Computed values

* bare Co(0001) surface, ordered monolayer of the carboxylic acid C19H38O2 (R-COOH → RCOO* + ½ H2, R = octadecyl), areal density 3.81 nm⁻², 1-molecule supercell: optB88-vdW on rev-vdW-DF2 geometries (remark: not checked against measurements; uncertain by about 0.2 μB) adsorbate-induced shift in the spin moment of the FM slab -0.1 μB per molecule
* wurtzite zinc oxide, complex of a gallium atom occupying a zinc lattice site and a nitrogen atom occupying an oxygen lattice site, q = +1, S = 1/2, approximate Cs symmetry: r2SCAN on HSE06 geometries sum of Ga atomic spin populations 0.00 electrons, sum of N atomic spin populations 0.61 electrons, sum of O atomic spin populations 0.27 electrons, sum of Zn atomic spin populations 0.13 electrons
* rocksalt magnesium oxide, complex of a boron atom occupying a magnesium lattice site and a fluorine atom occupying an oxygen lattice site, q = +1, S = 1/2, approximate Cs symmetry: DD-PBE0 on HSE06 geometries sum of B atomic spin populations 0.66 electrons, sum of F atomic spin populations 0.05 electrons, sum of Mg atomic spin populations 0.04 electrons, sum of O atomic spin populations 0.25 electrons
* lone Sc atom on a substrate-free pristine InSe single layer: rev-vdW-DF2 on r2SCAN+rVV10 geometries (remark: the same calculation in r2SCAN+rVV10 missed its lab check; a lower state that displaces an atom of the sheet isn't counted) Eb at the lowest-energy site, relative to the free atom (positive = bound) 3.24 eV
* a-Ga-Zn-O (cation ratio Ga:Zn = 5:1), O atom (bonded to 3 Ga; 2.83 Å from the defect) (the higher in coupling of 2 such) at an O vacancy holding one H (charge -1; as H on metal; the missing O was bonded to 2 Ga and 1 Zn; nearest metals Ga at 1.6 Å, Ga at 1.6 Å, Zn at 2.3 Å, Ga at 2.9 Å and Ga at 3.1 Å): r2SCAN meta-GGA (remark: such values missed their lab check; a learned potential made the glass; metals trap two of the electrons) ¹⁷O NMR quadrupolar coupling parameter C_Q 5.96 MHz, EFG asymmetry parameter η 0.39
* HfSiO4 on Si(001), Si atom (bonded to 1 O at 1.67 Å, 2 Si at 2.36 to 2.37 Å and 1 Hf at 2.79 Å; 1.3 Å from the defect's centre; 0.4 Å into the Si from the interface) at an O vacancy (charge 0; 0.4 Å into the amorphous HfSiO4 from the interface) in a stack: PBEsol ΔSCF on HSE06 geometries (remark: atoms' shifts narrowly missed their lab check; one small model of the interface; the frozen core made Si's shifts 12% too large in test molecules) EB(Si 2p, with defect) − EB(Si 2p, same atom without defect) -0.93 eV, Si 2p binding-energy shift excluding final-state screening, vs. the same atom with no defect -0.61 eV, Si 2p chemical shift due to final-state effects, relative to the same atom in the defect-free system -0.32 eV
* LiF(100), reaction Li* + F* + Htfac(g) → Li vacancy + Li(tfac)(g) + HF(g) (tfac = trifluoroacetylacetonate) at a top Li atom (originally bonded to 5 F), in-plane supercell area: 1.18 nm2: rev-vdW-DF2//r2SCAN+rVV10 (remark: r2SCAN+rVV10 missed its lab check on which materials etch) overall reaction energy, normalized per atom removed 3.01 eV
* a-In-Zn-O (cation ratio In:Zn = 5:1), O atom (neighbours Zn at 1.92 Å (which has 4 O), In at 2.05 Å (5 O), In at 2.12 Å (5 O); 2.47 Å from the defect) at an O vacancy (charge +2; the missing O was bonded to 3 In; nearest metals In at 2.2 Å, In at 2.4 Å, In at 2.7 Å, Zn at 2.9 Å and In at 3.4 Å), spectrum broadened by 1 eV, photon energies calibrated using the experimental ZnO peak: r2SCAN with a full core hole (remark: not checked against measurements; a learned potential made the glass) X-ray absorption cross-section σ at O K-edge peak 1 of 3 0.82 Mb, absolute height of the 2nd of 3 peaks in the oxygen K-edge absorption spectrum 0.53 Mb, O K-edge XANES peak cross-section (peak 3 of 3) 0.52 Mb
* homogeneous gas reaction in which Hf(CH3)2F2 and Al(CH3)3 swap ligands to yield Hf(CH3)3F and Al(CH3)2F: collision-limit rate theory on r2SCAN-D4//ωB97X-D3(BJ) (remark: not checked against measurements; no saddle was found, and the real rate may be far lower) upper-bound log₁₀[k∞(100 °C)/(cm³ molec⁻¹ s⁻¹)] -13.5, upper-bound log₁₀[k∞(200 °C)/(cm³ molec⁻¹ s⁻¹)] -12.4, upper-bound log₁₀[k∞(300 °C)/(cm³ molec⁻¹ s⁻¹)] -11.7, upper-bound log₁₀[k∞(400 °C)/(cm³ molec⁻¹ s⁻¹)] -11.1
* cadmium telluride (CdTe) in F-43m, #216, under uniaxial compression along [100], all other stress components relaxed: r2SCAN meta-GGA σ_true (compression positive) at compressive strain ε = 24% 2.66 GPa, σ_true (compression positive) at compressive strain ε = 26% 2.84 GPa, σ_true (compression positive) at compressive strain ε = 28% 3.08 GPa
* B at the Cu(111)/Ta-terminated rock-salt TaN(111) coincidence interface, 1 solute per 0.72 nm², 13:9 surface unit cell match, twist angle 13.9°, TaN strain -2.3% and -2.3%: DFT (PBEsol) (remark: not checked against measurements; an idealized interface, with no sites tried inside the TaN; the partner has distorted) segregation energy at the most stable site, relative to an interstitial site in bulk Cu (negative = favorable segregation) -1.78 eV
* β-gallium oxide, complex of an indium atom occupying a gallium lattice site and a zirconium atom occupying a gallium lattice site, charge +1, on the Ga site with 6 O at 1.94 to 2.07 Å, atom: O with 2 Ga at 1.88 to 2.12 Å, 1 Zr at 2.13 Å and 1 In at 2.23 Å, 2.1 Å from the defect: r2SCAN meta-GGA net Bader charge on O in the ground state -1.34 e, change in O Bader charge relative to the perfect crystal -0.03 e
* rutile titanium dioxide in P42/mnm, #136, mercury atom occupying a titanium lattice site, spin state with total moment 0 μB for defect charge 0 and 1 μB for defect charge -1, metastable form of the defect at charge 0: r2SCAN + one-dimensional multiphonon theory with HSE06 coupling (remark: one charge is never the lowest (negative U); depends on the cell's size; from an extrapolated curve; such values missed their lab check badly, and real capture can be far faster) σn (direct multiphonon, 300 K, q = 0) 1.7e-18 cm²
* gaseous OsMe4, name: tetramethylosmium: binary-encounter-Bethe (BEB) theory on G0W0 levels//ωB97X-D3(BJ) (remark: not checked against measurements) maximum total electron-impact ionization cross section 22.0 Å², electron kinetic energy at the ionisation cross-section peak (E_peak) 67 eV
* adsorbate-free buckled-dimer Si(100)-p(2×2) surface, one impact of a neutral 50 eV Kr atom, normal incidence, aimed 0.1 Å from the topmost Si atom, impact parameters 0.10 Å to top-layer Si and 1.82 Å to Si lying 1.4 Å below the top, slab temperature 0 K, depth measured from the topmost host atom (negative above it): r2SCAN molecular dynamics (remark: the slab is thin for this impact; one trajectory, not a mean) projectile depth after 1.2 fs -3.87 angstrom, projectile depth after 7.3 fs -3.22 angstrom, projectile depth after 13.4 fs -2.57 angstrom, projectile depth after 19.5 fs -1.92 angstrom, projectile depth after 26.2 fs -1.28 angstrom, projectile depth after 27.6 fs -1.17 angstrom
* vapor-phase conversion of Ru(CH2CHCHCH2)(CO)2 into RuH(CH2CHCHCH2)(CH3O)(CO)2 via CH3OH oxidative addition: transition-state theory with Eckart tunneling on r2SCAN-D4//ωB97X-D3(BJ) (remark: the same calculation in ωB97M-V missed its lab check on rates; part of the path wasn't followed, so the barrier may be higher; may be far slower at low pressure) log₁₀ of the rate coefficient in cm³ molecule⁻¹ s⁻¹ at 100 °C in the high-pressure limit -25.0, log₁₀ of the rate coefficient in cm³ molecule⁻¹ s⁻¹ at 200 °C in the high-pressure limit -22.9, log₁₀ of the rate coefficient in cm³ molecule⁻¹ s⁻¹ at 300 °C in the high-pressure limit -21.5, log₁₀ of the rate coefficient in cm³ molecule⁻¹ s⁻¹ at 400 °C in the high-pressure limit -20.5
* the aqueous oxidation of the Zn-Se bond of Zn(OH)(H2O)2-SeH (a cluster model of ZnSe) by Br2, 3 further explicit waters, etchant at 1 mol/L, an alternative to the lowest path found, multistep oxidation: ωB97M-V/C-PCM//B3LYP-D4 (remark: this method missed its lab check; rough, as a constrained structure stands in for a saddle; the vibrations don't confirm a saddle; the metal has fewer neighbors than in many solids, so may react far more easily than its film; the metal may hold too few waters; ωB97M-V's barriers on metals are below measured ones) largest free energy barrier at 25 °C measured from the reactants or any preceding minimum 12.5 kJ mol⁻¹
* the reaction Rh(acac)(cod)* + O* → Rh(acac)* + cyclo[CH(O)CH2CH2CHCHCH2CH2CH]* on Rh(111) precovered with 5.1 O per nm², 1.57 nm² cell, acac: acetylacetonate, cod: 1,5-cyclooctadiene: harmonic transition-state theory on RPBE//rev-vdW-DF2 (remark: the barrier may be far too high, as the path may not begin at the reactant's lowest pose; the path may rise further; only an estimate, as no saddle converged; may be too fast, as any rise to the separated fragments isn't counted) 200 °C forward rate constant per site at unit coverages, log10(k/s⁻¹) -20.3, 300 °C forward rate constant per site at unit coverages, log10(k/s⁻¹) -14.5, 400 °C forward rate constant per site at unit coverages, log10(k/s⁻¹) -10.4
* H-decorated O vacancy near the interface of amorphous Al2O3 on amorphous SiO2, in the amorphous SiO2, 0.5 Å away from interface 1: r2SCAN meta-GGA (remark: one site in one model; the passivant doesn't stay bonded at the defect; includes a wider rearrangement of the stack; an unsure charge correction; its depth differs with its charge; the same calculation in HSE06 missed its lab check) thermodynamic charge-state transition energy (+3/+1) measured from the valence band top of amorphous Al2O3 1.04 eV
* SiO2-on-silicon system with (111) substrate orientation, O atom (bonded to 1 H at 0.99 Å and 2 Si at 1.75 to 1.86 Å; bonded to the added H; 0.9 Å into the amorphous SiO2 from the interface) at interstitial H (charge +1; 1.4 Å into the amorphous SiO2 from the interface) in a stack: r2SCAN ΔSCF on HSE06 geometries (remark: atoms' shifts narrowly missed their lab check; one small model of the interface) EB − ⟨EB⟩ for O 1s (average taken inside the amorphous SiO2 without the defect) 2.09 eV
* subsurface interstitial H under the Si/Ti-terminated C54-TiSi2(131) surface, axes a < b < c, 1.4 H atoms/nm², most stable site 2.15 to 4.3 Å deep: rev-vdW-DF2 largest atomic displacement in the host lattice 0.29 angstrom, E_strain(host) 0.21 eV
* the reaction Al(CH3)2Cl* → Al(CH3)2* + Cl* on Al-terminated Al3Ta(110) precovered with 17.9 Ta per nm², 1.4 nm² cell: harmonic transition-state theory on r2SCAN+rVV10//rev-vdW-DF2 (remark: the same calculation in rev-vdW-DF2 missed its lab check on clean surfaces' barriers; a bond is so stretched that an adsorbate may be little more than its pieces; an adsorbed state may be short-lived; it may split as it lands; no saddle was found on the path; may be too fast, as any rise to the separated fragments isn't counted) log10 kf(200 °C) in s⁻¹ 10.1, log10 kf(300 °C) in s⁻¹ 10.7, log10 kf(400 °C) in s⁻¹ 11.2
* O vacancy with 2 H atoms added near the interface between Al2O3 and GaN(0001), GaN(0001)/a-Al2O3, Ga face, interface 1, distance 1.1 Å into a-Al2O3: r2SCAN meta-GGA (remark: one site in one model; the passivant doesn't stay bonded at the defect; includes a wider rearrangement of the stack; the same calculation in HSE06 missed its lab check) E(+4/+2) − EV, with EV of GaN 0.24 eV
* amorphous Ga-Zn oxide (Ga:Zn = 1:1), Zn atom (bonded to 4 O at 1.91 to 2.14 Å), defect-free, quenched sample 8: LAK on r2SCAN geometries (remark: such values missed their lab check; a learned potential made the glass) C_Q(⁶⁷Zn) 29.0 MHz
* amorphous 1:2:1 indium-gallium-zinc oxide, O atom (bonded to 1 In and 3 Zn; 3.89 Å from the defect) at interstitial H (charge +1; as a hydroxyl; nearest metals Ga at 2.3 Å, In at 2.6 Å, Ga at 2.8 Å, Ga at 2.8 Å and Ga at 2.9 Å): r2SCAN meta-GGA (remark: not checked against measurements; a learned potential made the glass; without the cell's charged background, about 0.2 eV higher per unit of positive charge; with the core hole its sign may differ) initial-state ΔBE(O 1s) vs. the O mean in the defect-free film 0.07 eV, ΔEB(O 1s, initial state) with respect to the same site in the defect-free cell 0.44 eV
* gas-phase dissociative electron attachment e⁻ + Pd(OH)(Me-amd) → Pd(Me-amd) + OH⁻, Me-amd: N,N'-dimethylacetamidinato: ωB97M-V//ωB97X-D3(BJ) (remark: not checked against measurements) thermodynamic threshold energy at 0 K 1.14 eV
* the reaction Ti(CH3CH(CH3)O)2* → TiO(CH3CH(CH3)O)* + CH3CHCH3* on N/Ti-terminated TiN(100): harmonic transition-state theory on r2SCAN+rVV10//rev-vdW-DF2 (remark: the same calculation in rev-vdW-DF2 missed its lab check on barriers; the barrier may be too low, as DFT didn't follow the whole path) log10 kf(200 °C) in s⁻¹ -0.5, log10 kf(300 °C) in s⁻¹ 2.0, log10 kf(400 °C) in s⁻¹ 3.7, log10 kb (s⁻¹ per site, unit coverages) at 300 °C -2.7
* amorphous In-Ga oxide (In:Ga = 1:5), O atom (neighbours Ga at 1.81 Å (which has 4 O), Ga at 2.03 Å (6 O), In at 2.20 Å (5 O)), defect-free, quenched sample 1, 1 eV broadening, energy scale calibrated to ZnO's measured peak: LAK with a full core hole on r2SCAN geometries (remark: such values missed their lab check; a learned potential made the glass) O K-edge absorption threshold (taken at a cross-section of 0.25 Mb) 531.83 eV, spectral centroid Ec of the oxygen K-edge absorption in the range 528 to 548 eV 538.67 eV, E_peak (O K-edge XAS, peak 1 of 4) 535.0 eV, hν at the 2nd of 4 O K-edge absorption maxima 539.1 eV, O K-edge photoabsorption peak location (no. 3 of 4) 543.3 eV, O K-edge NEXAFS peak position (4th of 4) 547.3 eV
* reaction of H3O⁺(aq) with the SiGe model cluster Ge(OH)3-SiH3 that hydrolyzes the Ge–Si bond, with 3 extra water molecules treated explicitly, 1 mol L⁻¹ etchant, via a dissociative pathway: PBE0-D3(BJ)/SMD//B3LYP-D4 (remark: this method missed its lab check; the change with temperature is unreliable; probably too high, as the hydronium must stay beside the bond; ωB97M-V's barriers for Ge and SiGe are far above those from measured etch rates) log10 k (Eyring, per bond, k in s⁻¹, 80 °C, 1 M etchant) -21.4, log10 k (Eyring, per bond, k in s⁻¹, 160 °C, 1 M etchant) -16.9
* splitting of chemisorbed SiI2OH into adsorbed SiIOH and an iodine adatom on Si-terminated Mo5Si3(110): harmonic transition-state theory on rev-vdW-DF2 (remark: this method missed its lab check on barriers) log10 kf(200 °C) in s⁻¹ 9.4, log10 kf(300 °C) in s⁻¹ 9.9, log10 kf(400 °C) in s⁻¹ 10.3, log10 kb (s⁻¹ per site, unit coverages) at 300 °C 1.6
* gas-phase abstraction Rh(EtCp)(chd) + OH → Rh(cyclo[C(CHCH3)CHCHCHCH])(chd) + H2O, chd: 1,3-cyclohexadiene: ωB97X-D3(BJ) r(C–H) of the reacting bond in the first reactant 1.10 angstrom, Mayer bond order of the reacting C-H bond in the first reactant 0.94, first reactant's Hirshfeld charge on rhodium 0.33 e, Hirshfeld (stockholder) charge on the carbon atom at the site of reaction in the first reactant -0.07 e
* 4H-silicon carbide, complex of an arsenic atom occupying a silicon lattice site and a scandium atom occupying a silicon lattice site, 4H polytype, charge +1, spin 1/2, on the hexagonal site of Si and the quasi-cubic site of Si, about Cs symmetry, nucleus: C with 4 Si at 1.90 to 1.94 Å and 1 Sc at 2.89 Å, 3.18 Å from the atom with the most spin: r2SCAN on HSE06 geometries N↑ − N↓ in the atom's Voronoi cell 0.030 electrons